Calculated properties

Compound	Case	Method	Remark	net Bader charge of the reacting Al atom at the TS [e]	net Bader charge of the reacting S atom at the TS [e]	net Bader charge of the reacting Mo atom at the TS [e]	net Bader charge of the reacting Cl atom at the TS [e]
amorphous Al2O3 with 7.2×10¹⁴ OH/cm²	reaction [C2H5S2]* + MoCl5 → Cl* + [C2H5S2]MoCl4 at a full inhibitor layer of 1,2-ethanedithiol (bound by ethanedithiol + OH* → C2H5S2* + H2O; 2.7 per nm²), 1.11 nm² cell	r²SCAN+rVV10	an unconfirmed saddle; one patch of a glass that a learned potential made; the slab has a lower form	2.54	-0.57	2.04	-0.62